Relaxed structures from a DFT study of these cases:
- tricarbonyl(trimethylenemethane)ruthenium adsorbed on a full inhibitor layer of p-toluidine (bound by toluidine → C7H8N* + ½ H2; 1.9 per nm²) on bare Ru(0001)
- the reaction Ru(tmm)(CO)3 → Ru(tmm)(CO)2* + CO* (Ru(tmm)(CO)3 = tricarbonyl(trimethylenemethane)ruthenium) at a full inhibitor layer of p-toluidine (bound by toluidine → C7H8N* + ½ H2; 1.9 per nm²) on bare Ru(0001)
- the reaction Ru(tmm)(CO)3 → C7H5O3Ru* + H* (by C-H scission; Ru(tmm)(CO)3 = tricarbonyl(trimethylenemethane)ruthenium) at a full inhibitor layer of p-toluidine (bound by toluidine → C7H8N* + ½ H2; 1.9 per nm²) on bare Ru(0001)
- the reaction [C7H8N]* + Ru(tmm)(CO)3 → [C7H8N]Ru(tmm)(CO)2* + CO (Ru(tmm)(CO)3 = tricarbonyl(trimethylenemethane)ruthenium) at a full inhibitor layer of p-toluidine (bound by toluidine → C7H8N* + ½ H2; 1.9 per nm²) on bare Ru(0001)
- tricarbonyl(trimethylenemethane)ruthenium adsorbed on a full inhibitor layer of p-toluidine (bound by toluidine → C7H8N* + ½ H2; 1.9 per nm²), less one molecule per cell, on bare Ru(0001)
- the reaction Ru(tmm)(CO)3 → Ru(tmm)(CO)2* + CO* (Ru(tmm)(CO)3 = tricarbonyl(trimethylenemethane)ruthenium) at a full inhibitor layer of p-toluidine (bound by toluidine → C7H8N* + ½ H2; 1.9 per nm²), less one molecule per cell, on bare Ru(0001)

They can include metastable forms and reference structures, such as a clean host or a free molecule. Learned potentials proposed many of the starting structures, and made any amorphous part.

A slab (C28H30N3O3Ru101), relaxed in r2SCAN+rVV10 with the first 50 atoms held:
165
Lattice="13.485 0 0 -6.7425 11.6784 0 0 0 27.5" pbc="T T F"
Ru 0 1.557 6
Ru 2.697 1.557 6
Ru 5.394 1.557 6
Ru 8.091 1.557 6
Ru 10.788 1.557 6
Ru -1.349 3.893 6
Ru 1.348 3.893 6
Ru 4.045 3.893 6
Ru 6.742 3.893 6
Ru 9.439 3.893 6
Ru -2.697 6.229 6
Ru 0 6.229 6
Ru 2.697 6.229 6
Ru 5.394 6.229 6
Ru 8.091 6.229 6
Ru -4.046 8.564 6
Ru -1.349 8.564 6
Ru 1.348 8.564 6
Ru 4.045 8.564 6
Ru 6.742 8.564 6
Ru -5.394 10.9 6
Ru -2.697 10.9 6
Ru 0 10.9 6
Ru 2.697 10.9 6
Ru 5.394 10.9 6
Ru 1.348 0.779 8.126
Ru 4.045 0.779 8.126
Ru 6.742 0.779 8.126
Ru 9.439 0.779 8.126
Ru 12.136 0.779 8.126
Ru 0 3.114 8.126
Ru 2.697 3.114 8.126
Ru 5.394 3.114 8.126
Ru 8.091 3.114 8.126
Ru 10.788 3.114 8.126
Ru -1.349 5.45 8.126
Ru 1.348 5.45 8.126
Ru 4.045 5.45 8.126
Ru 6.742 5.45 8.126
Ru 9.439 5.45 8.126
Ru -2.697 7.786 8.126
Ru 0 7.786 8.126
Ru 2.697 7.786 8.126
Ru 5.394 7.786 8.126
Ru 8.091 7.786 8.126
Ru -4.046 10.121 8.126
Ru -1.349 10.121 8.126
Ru 1.348 10.121 8.126
Ru 4.045 10.121 8.126
Ru 6.742 10.121 8.126
Ru 8.092 1.564 10.222
Ru 1.352 3.892 10.242
Ru 9.44 3.895 10.243
Ru 0.006 6.223 10.222
Ru -5.403 10.898 10.221
Ru 5.393 10.897 10.243
Ru -0.004 1.555 10.253
Ru 2.699 1.55 10.264
Ru 5.389 1.563 10.255
Ru 10.789 1.562 10.253
Ru -1.342 3.889 10.251
Ru 4.046 3.895 10.255
Ru 6.742 3.889 10.257
Ru -2.691 6.23 10.264
Ru 2.697 6.231 10.258
Ru 5.395 6.229 10.27
Ru 8.089 6.229 10.254
Ru -4.047 8.556 10.254
Ru -1.35 8.558 10.255
Ru 1.359 8.564 10.255
Ru 4.047 8.561 10.256
Ru 6.747 8.564 10.258
Ru -2.7 10.904 10.254
Ru 0.007 10.9 10.255
Ru 2.694 10.902 10.262
Ru 1.331 0.82 12.318
Ru 6.727 0.769 12.301
Ru 9.488 0.774 12.317
Ru 12.14 0.804 12.291
Ru -0.021 3.102 12.291
Ru 2.729 3.139 12.279
Ru 10.814 3.096 12.29
Ru 5.356 3.153 12.305
Ru -1.373 5.41 12.318
Ru 4.084 5.446 12.305
Ru 6.728 5.478 12.304
Ru 9.401 5.466 12.28
Ru 8.08 7.733 12.307
Ru 0.003 7.805 12.3
Ru 2.751 7.795 12.308
Ru 5.378 7.755 12.305
Ru -4.028 10.108 12.298
Ru -1.347 10.12 12.281
Ru 4.057 10.081 12.279
Ru 4.045 0.802 12.355
Ru 8.101 3.141 12.361
Ru 1.375 5.429 12.362
Ru -2.714 7.767 12.354
Ru 1.377 10.11 12.353
Ru 6.716 10.111 12.36
C 8.181 -0.001 14.431
C 2.657 0.071 14.43
C 6.903 0.681 14.421
C 6.87 2.118 14.382
C 9.313 2.223 14.414
C -0.027 4.836 14.415
C -1.384 6.93 14.431
C 1.106 7.004 14.38
C -0.155 7.695 14.42
C -5.267 9.557 14.379
C -4.037 10.302 14.418
C -6.578 11.622 14.416
C 1.371 0.731 14.464
N 3.837 0.752 14.482
C 9.395 0.785 14.462
C 8.06 2.926 14.504
C -1.312 5.485 14.463
C 1.21 5.569 14.505
N -2.565 7.61 14.481
C 6.924 10.184 14.504
N 1.44 10.316 14.483
H 12.724 0.444 14.711
H 3.665 1.723 14.749
H 5.929 2.593 14.667
H 10.21 2.776 14.704
H 0.003 3.783 14.708
H -3.319 6.976 14.749
H 1.988 7.581 14.664
H 8.276 8.504 14.662
H 2.368 9.981 14.748
H 6.038 0.157 14.813
H -0.174 8.705 14.813
H -3.153 9.814 14.812
H 10.287 0.326 14.879
H 1.325 1.733 14.881
H -2.157 4.944 14.88
H 7.098 4.78 15.021
H 3.296 5.477 15.024
H 5.801 8.424 15.024
H 2.474 3.92 15.071
H 8.857 4.845 15.069
H 4.864 9.915 15.072
C 7.994 4.207 15.285
C 2.352 4.987 15.287
C 5.849 9.487 15.287
H 7.975 4.006 16.365
H 2.186 5.103 16.367
H 6.034 9.573 16.367
O 4.841 3.587 16.698
O 7.971 7.067 16.698
O 3.389 8.034 16.703
C 5.058 4.598 17.189
C 6.988 6.748 17.189
C 4.159 7.344 17.193
Ru 5.403 6.229 18.127
C 6.445 5.297 19.879
C 4.083 5.792 19.884
C 5.693 7.59 19.885
H 6.251 4.238 19.99
H 3.836 4.744 19.996
H 7.476 5.607 19.991
H 3.263 6.49 20.001
H 6.707 7.951 19.998
H 4.908 8.328 20.002
C 5.407 6.226 20.205

A slab (C28H30N3O3Ru101), relaxed in r2SCAN+rVV10 with the first 50 atoms held:
165
Lattice="13.485 0 0 -6.7425 11.6784 0 0 0 27.5" pbc="T T F"
Ru 0 1.557 6
Ru 2.697 1.557 6
Ru 5.394 1.557 6
Ru 8.091 1.557 6
Ru 10.788 1.557 6
Ru -1.349 3.893 6
Ru 1.348 3.893 6
Ru 4.045 3.893 6
Ru 6.742 3.893 6
Ru 9.439 3.893 6
Ru -2.697 6.229 6
Ru 0 6.229 6
Ru 2.697 6.229 6
Ru 5.394 6.229 6
Ru 8.091 6.229 6
Ru -4.046 8.564 6
Ru -1.349 8.564 6
Ru 1.348 8.564 6
Ru 4.045 8.564 6
Ru 6.742 8.564 6
Ru -5.394 10.9 6
Ru -2.697 10.9 6
Ru 0 10.9 6
Ru 2.697 10.9 6
Ru 5.394 10.9 6
Ru 1.348 0.779 8.126
Ru 4.045 0.779 8.126
Ru 6.742 0.779 8.126
Ru 9.439 0.779 8.126
Ru 12.136 0.779 8.126
Ru 0 3.114 8.126
Ru 2.697 3.114 8.126
Ru 5.394 3.114 8.126
Ru 8.091 3.114 8.126
Ru 10.788 3.114 8.126
Ru -1.349 5.45 8.126
Ru 1.348 5.45 8.126
Ru 4.045 5.45 8.126
Ru 6.742 5.45 8.126
Ru 9.439 5.45 8.126
Ru -2.697 7.786 8.126
Ru 0 7.786 8.126
Ru 2.697 7.786 8.126
Ru 5.394 7.786 8.126
Ru 8.091 7.786 8.126
Ru -4.046 10.121 8.126
Ru -1.349 10.121 8.126
Ru 1.348 10.121 8.126
Ru 4.045 10.121 8.126
Ru 6.742 10.121 8.126
Ru 8.093 1.564 10.221
Ru 1.352 3.892 10.243
Ru 9.44 3.894 10.244
Ru 0.006 6.222 10.222
Ru -5.402 10.899 10.221
Ru 5.394 10.897 10.243
Ru 2.698 1.55 10.263
Ru -0.004 1.555 10.253
Ru 5.389 1.563 10.255
Ru 10.789 1.562 10.253
Ru -1.342 3.888 10.251
Ru 4.046 3.895 10.255
Ru 6.742 3.889 10.256
Ru -2.691 6.229 10.263
Ru 2.697 6.231 10.257
Ru 5.395 6.229 10.269
Ru 8.089 6.229 10.254
Ru -4.047 8.555 10.254
Ru -1.349 8.559 10.255
Ru 1.359 8.565 10.254
Ru 4.047 8.561 10.256
Ru 6.747 8.564 10.257
Ru -2.7 10.904 10.254
Ru 0.007 10.9 10.256
Ru 2.694 10.902 10.262
Ru 1.331 0.82 12.319
Ru 6.727 0.77 12.301
Ru 9.488 0.773 12.317
Ru 12.141 0.804 12.291
Ru -0.021 3.102 12.291
Ru 2.73 3.139 12.279
Ru 10.814 3.096 12.291
Ru 5.356 3.153 12.305
Ru -1.373 5.409 12.318
Ru 4.085 5.446 12.304
Ru 6.728 5.478 12.303
Ru 9.401 5.467 12.28
Ru 8.081 7.733 12.307
Ru 0.003 7.804 12.3
Ru 2.751 7.795 12.308
Ru 5.377 7.755 12.305
Ru -4.028 10.108 12.298
Ru -1.347 10.12 12.283
Ru 4.056 10.08 12.279
Ru 4.045 0.802 12.354
Ru 8.1 3.142 12.36
Ru 1.376 5.429 12.362
Ru -2.713 7.767 12.354
Ru 1.377 10.111 12.353
Ru 6.716 10.11 12.36
C 8.182 0.001 14.432
C 2.656 0.072 14.431
C 6.906 0.684 14.421
C 6.873 2.121 14.377
C 9.318 2.222 14.414
C -0.029 4.832 14.415
C -1.383 6.928 14.432
C 1.107 6.999 14.377
C -0.153 7.691 14.421
C -5.269 9.558 14.375
C -4.04 10.303 14.419
C -6.579 11.625 14.416
C 1.37 0.733 14.465
N 3.836 0.752 14.482
C 9.398 0.785 14.462
C 8.065 2.928 14.501
C -1.313 5.483 14.464
C 1.21 5.564 14.503
N -2.563 7.609 14.481
C 6.921 10.187 14.501
N 1.44 10.317 14.482
H 12.723 0.447 14.711
H 3.665 1.723 14.749
H 5.934 2.598 14.664
H 10.215 2.775 14.704
H 0 3.779 14.707
H -3.318 6.976 14.748
H 1.99 7.574 14.661
H 8.272 8.505 14.661
H 2.367 9.981 14.747
H 6.041 0.162 14.817
H -0.171 8.701 14.815
H -3.157 9.813 14.815
H 10.29 0.324 14.877
H 1.325 1.736 14.88
H -2.159 4.943 14.88
H 7.104 4.781 15.023
H 3.294 5.47 15.026
H 5.799 8.427 15.026
H 2.472 3.913 15.068
H 8.864 4.847 15.065
H 4.861 9.917 15.068
C 8.001 4.208 15.284
C 2.35 4.98 15.286
C 5.846 9.491 15.285
H 7.987 4.006 16.364
H 2.181 5.093 16.366
H 6.029 9.58 16.365
O 4.848 3.584 16.712
O 7.966 7.073 16.712
O 3.382 8.029 16.713
C 5.062 4.597 17.2
C 6.982 6.752 17.201
C 4.151 7.338 17.203
Ru 5.398 6.23 18.139
C 6.443 5.31 19.895
C 4.077 5.786 19.893
C 5.672 7.597 19.893
H 6.258 4.25 20.008
H 3.84 4.735 20.006
H 7.471 5.629 20.008
H 3.251 6.476 20.005
H 6.683 7.967 20.006
H 4.881 8.328 20.005
C 5.397 6.231 20.217

A slab (C28H30N3O3Ru101), relaxed in r2SCAN+rVV10 with the first 50 atoms held:
165
Lattice="13.485 0 0 -6.7425 11.6784 0 0 0 27.5" pbc="T T F"
Ru 0 1.557 6
Ru 2.697 1.557 6
Ru 5.394 1.557 6
Ru 8.091 1.557 6
Ru 10.788 1.557 6
Ru -1.349 3.893 6
Ru 1.348 3.893 6
Ru 4.045 3.893 6
Ru 6.742 3.893 6
Ru 9.439 3.893 6
Ru -2.697 6.229 6
Ru 0 6.229 6
Ru 2.697 6.229 6
Ru 5.394 6.229 6
Ru 8.091 6.229 6
Ru -4.046 8.564 6
Ru -1.349 8.564 6
Ru 1.348 8.564 6
Ru 4.045 8.564 6
Ru 6.742 8.564 6
Ru -5.394 10.9 6
Ru -2.697 10.9 6
Ru 0 10.9 6
Ru 2.697 10.9 6
Ru 5.394 10.9 6
Ru 1.348 0.779 8.126
Ru 4.045 0.779 8.126
Ru 6.742 0.779 8.126
Ru 9.439 0.779 8.126
Ru 12.136 0.779 8.126
Ru 0 3.114 8.126
Ru 2.697 3.114 8.126
Ru 5.394 3.114 8.126
Ru 8.091 3.114 8.126
Ru 10.788 3.114 8.126
Ru -1.349 5.45 8.126
Ru 1.348 5.45 8.126
Ru 4.045 5.45 8.126
Ru 6.742 5.45 8.126
Ru 9.439 5.45 8.126
Ru -2.697 7.786 8.126
Ru 0 7.786 8.126
Ru 2.697 7.786 8.126
Ru 5.394 7.786 8.126
Ru 8.091 7.786 8.126
Ru -4.046 10.121 8.126
Ru -1.349 10.121 8.126
Ru 1.348 10.121 8.126
Ru 4.045 10.121 8.126
Ru 6.742 10.121 8.126
Ru 8.085 1.567 10.216
Ru 10.783 1.564 10.249
Ru -1.341 3.896 10.242
Ru 1.357 3.898 10.242
Ru 6.736 3.886 10.248
Ru 9.44 3.896 10.247
Ru -2.707 6.219 10.22
Ru 0.001 6.201 10.249
Ru 5.391 6.215 10.229
Ru -1.338 8.549 10.213
Ru -4.056 8.576 10.243
Ru -2.689 10.904 10.244
Ru 5.402 10.9 10.227
Ru 0.001 1.569 10.259
Ru 2.706 1.563 10.257
Ru 5.383 1.573 10.256
Ru 4.032 3.906 10.252
Ru 2.692 6.22 10.268
Ru 8.086 6.222 10.255
Ru 1.368 8.578 10.252
Ru 4.077 8.569 10.258
Ru 6.743 8.583 10.264
Ru -5.41 10.899 10.27
Ru -0.001 10.908 10.262
Ru 2.695 10.906 10.263
Ru 1.347 0.841 12.279
Ru 4.005 0.766 12.349
Ru 6.702 0.784 12.3
Ru 9.439 0.794 12.3
Ru 12.15 0.837 12.296
Ru 0.004 3.131 12.271
Ru 2.727 3.116 12.291
Ru 5.352 3.13 12.303
Ru 10.788 3.125 12.277
Ru 6.742 5.46 12.273
Ru 9.415 5.453 12.269
Ru -2.675 7.836 12.25
Ru 0.059 7.766 12.261
Ru 2.75 7.818 12.278
Ru 5.427 7.778 12.309
Ru 8.161 7.756 12.334
Ru -1.326 10.019 12.299
Ru -4.016 10.194 12.306
Ru 8.09 3.153 12.373
Ru -1.409 5.416 12.413
Ru 1.326 5.441 12.436
Ru 4.083 5.509 12.37
Ru 1.359 10.129 12.354
Ru 4.058 10.109 12.363
Ru 6.804 10.092 12.538
C 5.327 10.979 13.821
N -1.998 8.574 14.127
C 7.208 8.687 14.062
N -3.27 11.237 14.053
C -1.223 7.418 14.315
H -2.424 10.728 14.306
C 8.045 0.092 14.42
O 12.154 0.443 14.376
H 0.985 0.576 14.443
C 6.793 0.813 14.421
C 9.279 0.839 14.44
C 6.812 2.259 14.389
C 9.249 2.273 14.431
C -1.874 6.126 14.45
C 0.198 7.493 14.416
C 8.03 3.018 14.531
C -1.1 4.937 14.542
C 4.452 5.802 14.487
O 8.186 8.082 14.513
N 1.313 10.407 14.477
C 0.348 4.993 14.619
C 0.97 6.255 14.56
H 2.69 8.014 14.578
H 5.881 2.759 14.677
H 10.169 2.78 14.727
H 5.333 5.205 14.733
H -2.921 6.133 14.738
H -2.84 8.594 14.706
Ru 5.352 9.113 14.67
H 2.256 10.114 14.739
H 0.594 8.431 14.79
H 5.931 0.319 14.853
H 10.154 0.357 14.853
H 0.605 2.877 14.91
H -1.57 4.032 14.914
H 7.247 4.991 14.938
H 3.591 5.237 14.865
H 1.942 6.329 15.025
H 8.985 4.841 15.127
H 2.086 3.798 15.153
C 1.588 0.449 15.347
C 1.004 3.822 15.291
C 8.037 4.319 15.279
C 4.522 7.071 15.261
C 3.507 8.079 15.294
C -3.876 11.588 15.271
H 6.539 6.794 15.99
C 5.637 7.387 16.082
H 3.198 8.497 16.248
C 5.407 10.057 16.308
H 0.791 3.848 16.368
H 7.905 4.152 16.356
H -2.189 10.934 16.441
C -3.184 11.369 16.471
C 1.019 0.772 16.566
H 0.011 1.169 16.584
H 5.465 7.795 17.071
O 5.393 10.577 17.335
C 2.984 0.017 17.69
C 1.701 0.562 17.764
H -3.201 11.515 18.603
H 0.292 1.634 18.984
C 1.053 0.86 19.083
H -6.185 11.649 19.481
H 1.785 1.188 19.823

A slab (C21H24N3Ru100), relaxed in r2SCAN+rVV10 with the first 50 atoms held:
148
Lattice="13.485 0 0 -6.7425 11.6784 0 0 0 25" pbc="T T F"
Ru 0 1.557 6
Ru 2.697 1.557 6
Ru 5.394 1.557 6
Ru 8.091 1.557 6
Ru 10.788 1.557 6
Ru -1.349 3.893 6
Ru 1.348 3.893 6
Ru 4.045 3.893 6
Ru 6.742 3.893 6
Ru 9.439 3.893 6
Ru -2.697 6.229 6
Ru 0 6.229 6
Ru 2.697 6.229 6
Ru 5.394 6.229 6
Ru 8.091 6.229 6
Ru -4.046 8.564 6
Ru -1.349 8.564 6
Ru 1.348 8.564 6
Ru 4.045 8.564 6
Ru 6.742 8.564 6
Ru -5.394 10.9 6
Ru -2.697 10.9 6
Ru 0 10.9 6
Ru 2.697 10.9 6
Ru 5.394 10.9 6
Ru 1.348 0.779 8.126
Ru 4.045 0.779 8.126
Ru 6.742 0.779 8.126
Ru 9.439 0.779 8.126
Ru 12.136 0.779 8.126
Ru 0 3.114 8.126
Ru 2.697 3.114 8.126
Ru 5.394 3.114 8.126
Ru 8.091 3.114 8.126
Ru 10.788 3.114 8.126
Ru -1.349 5.45 8.126
Ru 1.348 5.45 8.126
Ru 4.045 5.45 8.126
Ru 6.742 5.45 8.126
Ru 9.439 5.45 8.126
Ru -2.697 7.786 8.126
Ru 0 7.786 8.126
Ru 2.697 7.786 8.126
Ru 5.394 7.786 8.126
Ru 8.091 7.786 8.126
Ru -4.046 10.121 8.126
Ru -1.349 10.121 8.126
Ru 1.348 10.121 8.126
Ru 4.045 10.121 8.126
Ru 6.742 10.121 8.126
Ru 8.09 1.568 10.22
Ru 10.788 1.562 10.243
Ru 1.349 3.887 10.247
Ru 9.437 3.896 10.243
Ru 0.004 6.219 10.221
Ru 8.086 6.232 10.247
Ru -1.353 8.553 10.249
Ru -2.711 10.903 10.235
Ru 0.008 10.908 10.248
Ru 5.398 10.899 10.237
Ru -0.005 1.562 10.258
Ru 2.699 1.562 10.264
Ru 5.384 1.569 10.253
Ru -1.341 3.89 10.261
Ru 4.042 3.894 10.261
Ru 6.739 3.886 10.258
Ru -2.693 6.231 10.268
Ru 2.7 6.232 10.26
Ru 5.395 6.223 10.262
Ru -4.053 8.559 10.261
Ru 1.364 8.568 10.253
Ru 4.046 8.56 10.26
Ru 6.745 8.564 10.253
Ru -5.396 10.891 10.252
Ru 2.695 10.904 10.253
Ru -1.338 10.118 12.249
Ru 4.016 0.725 12.342
Ru 1.315 0.802 12.327
Ru 6.719 0.776 12.304
Ru 9.483 0.781 12.307
Ru 12.137 0.779 12.273
Ru -0.028 3.083 12.302
Ru 2.737 3.118 12.297
Ru 5.343 3.134 12.319
Ru 10.803 3.106 12.293
Ru -1.373 5.422 12.339
Ru 4.081 5.444 12.303
Ru 6.733 5.48 12.302
Ru 9.399 5.474 12.282
Ru 0.016 7.81 12.291
Ru 2.753 7.795 12.311
Ru 5.4 7.778 12.311
Ru 8.067 7.781 12.301
Ru 4.097 10.101 12.287
Ru 6.709 10.087 12.294
Ru -4.036 10.154 12.335
Ru 8.097 3.151 12.374
Ru 1.373 5.426 12.353
Ru -2.717 7.793 12.351
Ru 1.381 10.126 12.351
N -3.291 11.172 14.067
H -5.927 11.64 14.054
C 8.186 0.061 14.426
C 6.9 0.733 14.421
C 6.849 2.174 14.391
C 9.292 2.298 14.422
C -0.057 4.894 14.43
C -1.351 7.032 14.431
C 1.144 7.019 14.372
C -0.095 7.745 14.414
C 9.391 0.859 14.453
C 8.034 2.989 14.523
C -1.324 5.582 14.483
C 1.208 5.583 14.499
N -2.496 7.778 14.472
N 1.458 10.376 14.478
H -2.557 10.646 14.542
H 2.047 7.573 14.649
H 5.902 2.639 14.682
H 10.186 2.857 14.711
H -0.048 3.841 14.717
H 2.394 10.058 14.735
C 1.414 0.618 14.75
H -3.287 7.219 14.791
H -0.078 8.764 14.786
H 6.071 0.187 14.858
H 10.295 0.406 14.85
H -2.18 5.07 14.911
C 2.752 0.273 14.996
H 2.444 3.896 15.036
H 7.046 4.839 15.027
H 8.807 4.931 15.044
H 3.298 5.446 15.001
C 7.955 4.284 15.283
C 2.349 4.963 15.261
H -0.341 1.63 15.42
C 0.706 1.427 15.635
C 3.354 0.777 16.156
H 2.195 5.07 16.343
H 4.39 0.538 16.37
H 7.955 4.098 16.365
C 1.304 1.941 16.78
C 2.639 1.594 17.019
H -0.05 3.562 17.203
C 0.535 2.807 17.734
H 3.131 1.975 17.909
H -0.166 2.216 18.33
H 1.201 3.324 18.425

A slab (C28H30N3O3Ru101), relaxed in r2SCAN+rVV10 with the first 50 atoms held:
165
Lattice="13.485 0 0 -6.7425 11.6784 0 0 0 27.5" pbc="T T F"
Ru 0 1.557 6
Ru 2.697 1.557 6
Ru 5.394 1.557 6
Ru 8.091 1.557 6
Ru 10.788 1.557 6
Ru -1.349 3.893 6
Ru 1.348 3.893 6
Ru 4.045 3.893 6
Ru 6.742 3.893 6
Ru 9.439 3.893 6
Ru -2.697 6.229 6
Ru 0 6.229 6
Ru 2.697 6.229 6
Ru 5.394 6.229 6
Ru 8.091 6.229 6
Ru -4.046 8.564 6
Ru -1.349 8.564 6
Ru 1.348 8.564 6
Ru 4.045 8.564 6
Ru 6.742 8.564 6
Ru -5.394 10.9 6
Ru -2.697 10.9 6
Ru 0 10.9 6
Ru 2.697 10.9 6
Ru 5.394 10.9 6
Ru 1.348 0.779 8.126
Ru 4.045 0.779 8.126
Ru 6.742 0.779 8.126
Ru 9.439 0.779 8.126
Ru 12.136 0.779 8.126
Ru 0 3.114 8.126
Ru 2.697 3.114 8.126
Ru 5.394 3.114 8.126
Ru 8.091 3.114 8.126
Ru 10.788 3.114 8.126
Ru -1.349 5.45 8.126
Ru 1.348 5.45 8.126
Ru 4.045 5.45 8.126
Ru 6.742 5.45 8.126
Ru 9.439 5.45 8.126
Ru -2.697 7.786 8.126
Ru 0 7.786 8.126
Ru 2.697 7.786 8.126
Ru 5.394 7.786 8.126
Ru 8.091 7.786 8.126
Ru -4.046 10.121 8.126
Ru -1.349 10.121 8.126
Ru 1.348 10.121 8.126
Ru 4.045 10.121 8.126
Ru 6.742 10.121 8.126
Ru 8.088 1.565 10.219
Ru -1.342 3.898 10.243
Ru 1.355 3.897 10.246
Ru 4.031 3.901 10.249
Ru -2.717 6.229 10.23
Ru 0.003 6.2 10.244
Ru 5.395 6.2 10.21
Ru -1.351 8.549 10.223
Ru 1.366 8.58 10.244
Ru 4.06 8.566 10.24
Ru 6.737 8.565 10.216
Ru 5.394 10.904 10.245
Ru -0.003 1.574 10.263
Ru 2.707 1.565 10.256
Ru 5.384 1.571 10.259
Ru 10.789 1.571 10.257
Ru 6.737 3.884 10.251
Ru 9.441 3.897 10.253
Ru 2.692 6.217 10.25
Ru 8.084 6.242 10.251
Ru -4.076 8.566 10.27
Ru -5.387 10.898 10.251
Ru -2.691 10.9 10.254
Ru 0.002 10.907 10.262
Ru 2.704 10.907 10.274
Ru 5.4 7.75 12.239
Ru 1.346 0.839 12.273
Ru 4.008 0.763 12.349
Ru 6.712 0.781 12.304
Ru 9.459 0.797 12.305
Ru 12.148 0.82 12.315
Ru -0.008 3.128 12.275
Ru 2.729 3.117 12.292
Ru 5.356 3.131 12.301
Ru 10.793 3.144 12.287
Ru 6.743 5.475 12.275
Ru 9.416 5.473 12.278
Ru -2.686 7.838 12.282
Ru 0.056 7.767 12.255
Ru 2.741 7.803 12.266
Ru -1.323 10.017 12.312
Ru 6.78 10.119 12.334
Ru -4.028 10.198 12.333
Ru 8.091 3.153 12.36
Ru -1.389 5.427 12.41
Ru 1.336 5.437 12.437
Ru 4.086 5.499 12.365
Ru 1.372 10.129 12.353
Ru 4.086 10.077 12.383
Ru 8.066 7.808 12.59
C 5.489 10.75 13.836
N -1.909 8.622 14.102
N -3.261 11.262 14.063
C -1.108 7.478 14.307
H -2.412 10.764 14.328
C 8.112 0.101 14.421
O 12.211 0.207 14.389
H 0.976 0.545 14.426
C 6.856 0.817 14.425
C 9.347 0.843 14.443
C 6.876 2.262 14.405
C 9.319 2.275 14.407
C 0.304 7.584 14.414
C 8.499 7.799 14.382
C 8.096 3.018 14.518
C -0.925 5.007 14.54
C 4.506 5.776 14.477
C -1.733 6.172 14.463
C 1.112 6.378 14.544
Ru 5.847 8.836 14.541
N 1.38 10.416 14.475
C 0.53 5.093 14.599
H 3.054 8.249 14.608
H 5.951 2.762 14.706
H 10.239 2.792 14.691
H 5.334 5.097 14.705
H 2.32 10.125 14.747
H 10.23 0.358 14.84
H -2.762 6.155 14.8
H 0.689 8.539 14.751
H -2.684 8.686 14.762
H 6.001 0.319 14.862
H 0.793 2.998 14.946
H -1.368 4.096 14.931
H 7.319 4.984 14.911
H 3.62 5.303 14.913
H 2.097 6.496 14.971
H 2.28 3.909 15.135
H 9.06 4.85 15.073
C 4.752 7.045 15.227
C 2.901 0.03 15.26
C 1.614 0.551 15.316
C 1.202 3.947 15.297
C 8.119 4.324 15.251
C 3.904 8.203 15.288
O 8.963 7.745 15.458
H 6.701 6.484 15.994
C 5.894 7.2 16.057
C 6.322 9.718 16.148
H 8.009 4.172 16.332
H 3.712 8.67 16.251
H 1.018 4.003 16.378
H -2.118 11.19 16.446
C 1.074 0.993 16.509
H 0.052 1.354 16.52
C -3.115 11.621 16.456
H 5.777 7.65 17.035
O 6.473 10.174 17.194
C 3.083 0.393 17.649
C 1.796 0.929 17.7
H 3.665 0.312 18.561
H 0.52 2.207 18.872
C 1.17 1.34 18.999
H 0.554 0.53 19.399
H 1.925 1.583 19.747
